Q: What does PBEsol give for Si: the Si(001) surface with 1 P and 1 H added, structure 7b3979?
A: The ΔE vs. initial structure is -0.52 eV.

Task: estimate the PBEsol result for HfO2: monoclinic HfO2 with 1 O and 3 H added, in charge state −1, structure 1401f5.
Answer: ΔE vs. initial structure -1.83 eV

Task: estimate the PBEsol result for SiC: 4H-SiC with 3 C and 1 H added, and 1 Si removed, in charge state +1, structure fa0c0e.
Answer: ΔE vs. initial structure -0.45 eV